DFT results

PET-MAD-S 1.6 (machine-learned potential) predicts that AlBN2 (P-6m2) (remark: doubtful: it includes the strain energy of another functional's geometry) has an E_f of -0.55 eV/atom. EAM (force field) gives CuAu2 (P-3m1) ((0001) biaxial strain, ε = +1.5%) a strain energy per atom of 4.677 meV per atom and a half-trace of the in-plane stress tensor (compression negative) of 3.147 GPa. DFT (r2SCAN) predicts that PdCoSi (P-62m) (ferromagnetic (0001) planes stacked antiferromagnetically) has a theoretical band gap of 0.00 eV. DFT (LDA) gives AgInCuSn (Pmn21) (+3.6% shear strain between [100] and [010]) a mean density of states in a window of roughly ±0.2 eV centred on EF of 0.347 states/eV per atom, a strain energy per atom of 2.732 meV per atom and a shear stress component of 1.124 GPa.